Computed values

1. orthorhombic Ga2ZnAg (space group Cmcm): PET-MAD-S 1.6 (machine-learned potential) minimum optical phonon frequency ω_min at the Γ point (imaginary modes negative) 35.57 cm⁻¹